DFT results

Au overlayer formed on −2%-strained Pd(100) at T = 280 K and F = 0.001 ML s⁻¹
functional: VASP (PBE)
E_diff (terrace): 0.552 eV
barrier for diffusion down a step: 0.488 eV
log10 of the number of islands per cm²: 12.37
relative exposed seed area (1 ML deposited): 2.65 %
proportion of atoms entering the seed by place exchange: 0.0 %